Simulation summary

r²SCAN gives Ba3Ag3In8 [C2/m, monoclinic] a 5p orbital population per Ba atom (occupied states) of 5.9, a centre of gravity of the occupied Ba 5p states with respect to the Fermi energy of -13.83 eV, a 4d orbital population per Ag atom (occupied states) of 9.8, a centre of gravity of the occupied Ag 4d states with respect to the Fermi energy of -4.95 eV, a 5s orbital population per In atom (occupied states) of 1.3 and a centre of gravity of the occupied In 5s states with respect to the Fermi energy of -5.29 eV.

r²SCAN predicts that Pd4Cu3 [R-3m, rhombohedral] has a (ρλ)_max (worst transport axis) of 13.2 ×10⁻¹⁶ Ω m².